Formula & Symmetry & Functional & Remark & Result \\
\hline
orthorhombic Ba$_2$SrO$_3$ & #71 & r²SCAN & - & volume per atom 19.9 Å³ per atom \\
trigonal Ga$_4$Al$_2$NSb$_5$ & #156 & HSE06 & - & DOS near E$_F$ (about ±0.4 eV) 0.086 states/eV per atom \\
ZnHgBi2As2 & Pm & PET-OMat-S (machine-learned potential) & without LO-TO splitting & highest phonon wavenumber at q = 0 (without LO–TO splitting) 151 cm-1 \\
HfTi3Ge2 & I4mm & PET-OMAD-S (machine-learned potential) & - & C$_{44}$ 72.30 GPa; ν$_{VRH}$ 0.302 \\
Fe4PtNi & Cmmm & GGA-PBEsol & - & heat of formation -0.04 eV/atom \\
tetragonal Ca$_3$Sc$_2$Os & #123 & SevenNet-0 (machine-learned potential) & - & heat of formation -0.07 eV/atom \\
rhombohedral Sb$_2$S$_2$Se & #166 & optB86b-vdW & - & lowest optical phonon frequency at Γ (imaginary shown as negative) 56.51 cm-1 \\
tetragonal YAgAu$_2$ & #123 & PET-OMAD-S (machine-learned potential) & - & volume per atom 19.6 Å³ per atom \\